Calculated properties

| formula | space group | theory | volume [Å^3/atom] |
|---|---|---|---|
| Zn₂ZrTiO₆ | C2/m | r²SCAN+D3(BJ) | 12 |